{"formula": "rhombohedral NiCu2In4", "sg": "R-3m", "case": "using the NiAu2In4 cell parameters", "xc": "PBEsol", "lowest optical phonon at the zone centre (negative if imaginary) [cm⁻¹]": 61.41}
{"formula": "rhombohedral Rb3TeO3F3", "sg": "R3", "case": "using the Cs3TeO3F3 cell parameters", "xc": "r²SCAN", "remark": "without LO-TO splitting", "top optical phonon [cm-1]": 746}